PBEsol on HSE06 geometries predicts that Ca_{Al}-C_{Al} in α-Al₂O₃ (space group R3̄c) (charge -1, spin 1/2, about C1 symmetry, nucleus: Ca with 6 O at 2.06 to 2.37 Å, part of the defect, 3.18 Å from the atom with the most spin) (remark: the isotropic part lacks core polarization) has an isotropic ⁴³Ca hyperfine coupling a of -2.32 MHz and an axial ⁴³Ca hyperfine coupling b (A∥ = a + 2b) of -0.44 MHz. r2SCAN on HSE06 geometries predicts that Sc_{Al}-Ca_{Al} in wurtzite AlN (space group P6₃mc) (charge +1, spin 1, about Cs symmetry, nucleus: Ca with 5 N at 2.18 to 2.75 Å, part of the defect, 2.22 Å from the atom with the most spin) (remark: the isotropic part lacks core polarization) has an isotropic ⁴³Ca hyperfine coupling a of -15.5 MHz and an axial ⁴³Ca hyperfine coupling b (A∥ = a + 2b) of -3.33 MHz. PBEsol on HSE06 geometries gives Hᵢ-Ca_{Ga} in beta-Ga₂O₃ (space group C2/m) (charge +1, spin 1/2, on the Ga site with 6 O at a mean 2.00 Å, about C1 symmetry, nucleus: Ca with 6 O at 2.14 to 2.31 Å, part of the defect, 2.31 Å from the atom with the most spin) (remark: the isotropic part lacks core polarization) an isotropic ⁴³Ca hyperfine coupling a of 2.19 MHz and an axial ⁴³Ca hyperfine coupling b (A∥ = a + 2b) of -0.24 MHz.